Simulation summary

Formula	Symmetry	Method	Sr 4d PDOS at EF (states/eV/Sr atom)	Ca 3d PDOS at EF (states/eV/Ca atom)	Ru 4d PDOS at EF (states/eV/Ru atom)	O 2p PDOS at EF (states/eV/O atom)
SrCa3Ru4O12	Pm	r2SCAN	0.027	0.028	1.15	0.16